Computed values

Compound; Method; Formation energy [eV/atom]
Heusler MgPd2In; DFT-HSE06; -0.85